{"formula": "(101)-oriented alpha-cristobalite SiO2 with 4.9 Q3 Si-OH surface sites per nm²", "case": "band of the bend of OH bonded to Si (mixed with the Si-O stretch of OH bonded to Si; motion of the slab's own bonds; the 3rd highest in wavenumber of 4 such; one mode per cell) at the reacting site after the step O-Ru(C5H5)* + HCOOH → O-Ru(O2CH)* + CpH (earlier: RuCp2 binds at O-H and loses Cp as CpH), slab model with a cell area of 1.6 nm²", "xc": "PBEsol", "remark": "such values missed their lab check in r2SCAN+rVV10; the product may have lower forms", "harmonic wavenumber [cm-1]": 898}